Q: What does DFT-r2SCAN give for LuZr₄Tl₃ (No. 140)?
A: The largest atomic moment is 0.48 μB, the magnetisation is 0.19 T, the size of the spin polarisation at Fermi level is 6 % and the lead of parallel spins over the best other order is 56 meV per magnetic atom.

Task: estimate the DFT-r2SCAN result for Mn₂NiCuAs₂ (No. 189).
Answer: largest atomic moment 3.94 μB, magnetisation 0.00 T, size of the spin polarisation at Fermi level 0.0 % and lead of parallel spins over the best other order -113 meV per magnetic atom